Calculated properties

mBJ gives Na2YBiTe4 (space group P2/m) a theoretical electronic band gap of 1.84 eV.
DFT (LDA) predicts that Ca3BN3 (space group P4/mmm) (remark: without LO-TO splitting) has an ω_max(Γ) of 1713 cm⁻¹.